According to PBEsol on rescaled r²SCAN geometries, an unsupported (111) film with a thickness of 0.87 nm, made of titanium disilicide in Fddd (a<b<c axis convention, 14 atomic layers, both sides ending in Si with the cut 0.28 Å above the next Si layer, ordered layer of adsorbed N (4.4 atoms/nm²) on the top surface, evaluated at 300 K for current along [10-1]) (remark: not checked against measurements; for the clean film: partly reconstructed from the ideal cut) has a ballistic conductance ratio G/G_clean (same crystallographic direction) of 0.867.